Simulation summary

NaAsS2 (Cc) by r2SCAN, static, by perturbation theory -> powder average of the second-order non-linear coefficient d at zero frequency 27.50 pm/V, largest zero-frequency second-harmonic coefficient d for co-polarized fields 63.60 pm/V
tetragonal Cd3ZnSn4As8 (1 1 0) (P-4, #81) by r2SCAN+rVV10 -> surface energy 0.70 J/m2
rhombohedral Ag5Zn4Al (R-3m, #166) by DFT-r2SCAN -> B0 109 GPa
cubic InPS (P213, #198) by DFT-r2SCAN -> theoretical band-gap energy 0.92 eV
tetragonal Al4Zr3O12 (2 0 1) (P4/nbm, #125) by DFT-r2SCAN -> surface energy 1.47 J/m2
Ta7Rh6B8 (P6/m) by DFT-r2SCAN -> net magnetic moment μ 0.00 μB/atom
orthorhombic Na2W2O7 (Cmce, #64) by DFT-r2SCAN -> G 29 GPa, elastic modulus 73 GPa
orthorhombic ordered In0.25Ga0.75S (Pnma, #62) by DFT-HSE06 -> theoretical band-gap energy 2.56 eV
FeCo2 (I4/mmm) by DFT-r2SCAN -> B0 200 GPa
Li2PdSi (R-3m) by phonons alone in r2SCAN, at 300 K -> conduction-electron mean free path at 300 K calculated with r2SCAN plus any correction for spin-orbit interaction 8.0 nm, intrinsic (phonon-limited) resistivity ρ at 300 K 13.85 μΩ-cm
Mo2N (I41/amd) by DFT-r2SCAN -> B0 319 GPa [lab value: Mo2N (phase not stated): bulk modulus 301 GPa]
Sr2Se7O16 (P1) by DFT-HSE06 -> theoretical minimum direct band gap 4.73 eV, theoretical band gap with SOC 4.63 eV
tetragonal BeGeN2 (P-4m2, #115) by DFT-r2SCAN -> heat of formation -0.76 eV/atom
tellurobismuthite (Bi2Te3), temperature: 300, bands: hse06, carriers: electrons, doping: 19 by phonons at Γ and the response to a field (r2SCAN+rVV10) -> zero-frequency dielectric constant ε(0) given to AMSET 73.5, effective polar phonon energy 16 meV
Sc2MgIr2Sb2 (R-3m), (10-17) surface by DFT-r2SCAN -> work function 3.48 eV
monoclinic CuTi6Nb3O20 (C2, #5) by DFT-HSE06 -> theoretical minimum direct band gap 1.24 eV, theoretical band gap with SOC 1.20 eV, theoretical density 4.42 g/cc, formation energy with respect to competing phases 36 meV per atom